{"compound": "amorphous indium gallium zinc oxide with an atomic ratio of In:Ga:Zn = 2:1:2", "system": "O atom (bonded to 1 In, 1 Ga and 3 Zn; 3.37 Å from the defect) at an O vacancy (charge 0; the missing O was bonded to 1 In and 2 Ga; nearest metals Ga at 1.2 Å, In at 1.9 Å, Ga at 2.1 Å, Ga at 3.3 Å and Zn at 3.4 Å)", "method": "r2SCAN", "remark": "not checked against measurements; a learned potential made the glass; it may ionize in a larger cell; with the core hole its sign may differ", "initial-state O 1s core-level shift (CLS) from the mean O binding energy in the defect-free film [eV]": 0.07, "initial-state ΔBE(O 1s) vs. the same atom without the defect [eV]": 0.05}
{"compound": "amorphous In-Ga-Zn oxide (In:Ga:Zn = 2:1:1)", "system": "O atom (bonded to 3 In and 1 Ga; 3.67 Å from the defect) at interstitial H (charge -1; as H on metal; nearest metals In at 1.8 Å, In at 1.9 Å, Ga at 2.8 Å, In at 3.4 Å and Ga at 3.5 Å)", "method": "r2SCAN", "remark": "not checked against measurements; a learned potential made the glass; usually not the lowest form at this charge; without the cell's charged background, about 0.2 eV higher per unit of positive charge; with the core hole its sign may differ", "initial-state O 1s core-level shift (CLS) from the mean O binding energy in the defect-free film [eV]": 0.22, "initial-state ΔBE(O 1s) vs. the same atom without the defect [eV]": 0.02}
{"compound": "amorphous indium gallium zinc oxide with an atomic ratio of In:Ga:Zn = 1:3:2", "system": "O atom (bonded to 2 Ga and 1 Zn; 3.23 Å from the defect) at an O vacancy (charge 0; the missing O was bonded to 1 In, 1 Ga and 2 Zn; nearest metals Ga at 1.5 Å, Zn at 1.5 Å, Zn at 2.3 Å, In at 2.7 Å and Ga at 3.4 Å)", "method": "r2SCAN", "remark": "not checked against measurements; a learned potential made the glass; with the core hole its sign may differ", "initial-state O 1s core-level shift (CLS) from the mean O binding energy in the defect-free film [eV]": 0.07, "initial-state ΔBE(O 1s) vs. the same atom without the defect [eV]": -0.17}
{"compound": "amorphous In-Ga oxide (In:Ga = 1:5)", "system": "O atom (bonded to 1 In and 2 Ga; to 1 In and 3 Ga without the defect; 3.63 Å from the defect) at interstitial H (charge -1; as a hydroxyl; nearest metals Ga at 2.5 Å, In at 2.5 Å, Ga at 2.5 Å, Ga at 2.8 Å and In at 2.9 Å)", "method": "r2SCAN", "remark": "not checked against measurements; a learned potential made the glass; metals trap two of the electrons, and in HSE06 such forms are almost never as stable as charge +1; without the cell's charged background, about 0.2 eV higher per unit of positive charge; with the core hole its sign may differ", "initial-state O 1s core-level shift (CLS) from the mean O binding energy in the defect-free film [eV]": -0.01, "initial-state ΔBE(O 1s) vs. the same atom without the defect [eV]": -0.16}
{"compound": "amorphous InGaZnO4 of low density (5.24 g/cm³)", "system": "O atom (bonded to 1 In, 1 Ga and 2 Zn; 3.99 Å from the defect) at interstitial H (charge -1; as a hydroxyl; nearest metals Zn at 2.7 Å, In at 2.8 Å, Ga at 2.8 Å, In at 3.0 Å and Zn at 3.1 Å)", "method": "r2SCAN", "remark": "not checked against measurements; a learned potential made the glass; metals trap two of the electrons, and in HSE06 such forms are almost never as stable as charge +1; includes a lasting rearrangement of the glass; without the cell's charged background, about 0.2 eV higher per unit of positive charge; with the core hole its sign may differ", "initial-state O 1s core-level shift (CLS) from the mean O binding energy in the defect-free film [eV]": -0.22, "initial-state ΔBE(O 1s) vs. the same atom without the defect [eV]": -0.11}
{"compound": "amorphous indium gallium zinc oxide with an atomic ratio of In:Ga:Zn = 3:1:1", "system": "O atom (bonded to 4 In; 2.63 Å from the defect) at interstitial H (charge +1; as a hydroxyl; nearest metals Ga at 2.5 Å, Zn at 2.6 Å, In at 2.7 Å, In at 2.9 Å and In at 3.1 Å)", "method": "r2SCAN", "remark": "not checked against measurements; a learned potential made the glass; without the cell's charged background, about 0.2 eV higher per unit of positive charge; with the core hole its sign may differ", "initial-state O 1s core-level shift (CLS) from the mean O binding energy in the defect-free film [eV]": 0.30, "initial-state ΔBE(O 1s) vs. the same atom without the defect [eV]": 0.15}
{"compound": "amorphous In-Zn-O with In:Zn = 5:1", "system": "O atom (bonded to 4 In; 3.03 Å from the defect) (the higher in shift of 2 such) at an O vacancy holding one H (charge +1; as H on metal; the missing O was bonded to 3 In and 1 Zn; nearest metals In at 2.0 Å, Zn at 2.5 Å, In at 2.6 Å, In at 2.8 Å and In at 3.0 Å)", "method": "r2SCAN", "remark": "not checked against measurements; a learned potential made the glass; without the cell's charged background, about 0.2 eV higher per unit of positive charge; with the core hole its sign may differ", "initial-state O 1s core-level shift (CLS) from the mean O binding energy in the defect-free film [eV]": 0.88, "initial-state ΔBE(O 1s) vs. the same atom without the defect [eV]": 0.19}
{"compound": "amorphous In-Ga-O with In:Ga = 1:1", "system": "O atom (bonded to 3 In and 1 Ga; 3.48 Å from the defect) at interstitial H (charge +1; as a hydroxyl; nearest metals Ga at 2.5 Å, Ga at 2.7 Å, In at 2.7 Å, In at 2.7 Å and Ga at 2.8 Å)", "method": "r2SCAN", "remark": "not checked against measurements; a learned potential made the glass; without the cell's charged background, about 0.2 eV higher per unit of positive charge; with the core hole its sign may differ", "initial-state O 1s core-level shift (CLS) from the mean O binding energy in the defect-free film [eV]": 0.43, "initial-state ΔBE(O 1s) vs. the same atom without the defect [eV]": 0.10}
{"compound": "amorphous In-Ga-O with In:Ga = 3:1", "system": "O atom (bonded to 4 In; 3.82 Å from the defect) at an O vacancy holding two H (charge +2; as one H on metal and a hydroxyl; the missing O was bonded to 1 In and 2 Ga; nearest metals Ga at 1.7 Å, Ga at 2.2 Å, In at 2.4 Å, In at 3.2 Å and Ga at 3.4 Å)", "method": "r2SCAN", "remark": "not checked against measurements; a learned potential made the glass; includes a lasting rearrangement of the glass; without the cell's charged background, about 0.2 eV higher per unit of positive charge; with the core hole its sign may differ", "initial-state O 1s core-level shift (CLS) from the mean O binding energy in the defect-free film [eV]": -0.22, "initial-state ΔBE(O 1s) vs. the same atom without the defect [eV]": 0.01}
{"compound": "amorphous In-Ga-O with In:Ga = 2:1", "system": "O atom (bonded to 3 In and 1 Ga; 3.01 Å from the defect) at an O vacancy holding two H (charge +2; as one H on metal and a hydroxyl; the missing O was bonded to 3 In and 1 Ga; nearest metals In at 2.1 Å, Ga at 2.1 Å, In at 2.4 Å, In at 2.6 Å and In at 3.3 Å)", "method": "r2SCAN", "remark": "not checked against measurements; a learned potential made the glass; without the cell's charged background, about 0.2 eV higher per unit of positive charge; with the core hole its sign may differ", "initial-state O 1s core-level shift (CLS) from the mean O binding energy in the defect-free film [eV]": 0.37, "initial-state ΔBE(O 1s) vs. the same atom without the defect [eV]": 0.03}
{"compound": "amorphous In-Ga-Zn oxide (In:Ga:Zn = 3:2:1)", "system": "O atom (bonded to 1 In, 2 Ga and 1 Zn; to 2 Ga and 1 Zn without the defect; 2.78 Å from the defect) at interstitial H (charge -1; as a hydroxyl; nearest metals Ga at 2.4 Å, Zn at 2.6 Å, In at 2.7 Å, Ga at 2.8 Å and In at 2.9 Å)", "method": "r2SCAN", "remark": "not checked against measurements; a learned potential made the glass; it may ionize in a larger cell; metals trap two of the electrons, and in HSE06 such forms are almost never as stable as charge +1; without the cell's charged background, about 0.2 eV higher per unit of positive charge; with the core hole its sign may differ", "initial-state O 1s core-level shift (CLS) from the mean O binding energy in the defect-free film [eV]": 0.17, "initial-state ΔBE(O 1s) vs. the same atom without the defect [eV]": 0.60}
{"compound": "amorphous indium gallium zinc oxide with an atomic ratio of In:Ga:Zn = 5:1:6", "system": "O atom (bonded to 3 In and 1 Zn; 3.88 Å from the defect) at interstitial H (charge -1; as H on metal; nearest metals In at 1.9 Å, Zn at 1.9 Å, Zn at 2.4 Å, In at 2.5 Å and Ga at 3.2 Å)", "method": "r2SCAN", "remark": "not checked against measurements; a learned potential made the glass; usually not the lowest form at this charge; without the cell's charged background, about 0.2 eV higher per unit of positive charge; with the core hole its sign may differ", "initial-state O 1s core-level shift (CLS) from the mean O binding energy in the defect-free film [eV]": -0.38, "initial-state ΔBE(O 1s) vs. the same atom without the defect [eV]": -0.19}